1. CaRhSn2 (Cmcm), (001) surface, 11.2 Å film: DFT-LDA work function 4.02 eV
2. diyttrium carbide, slab cut parallel to the (001) plane, ca. 8 Å thick, outermost yttrium exchanged for lutetium: r²SCAN work function 2.86 eV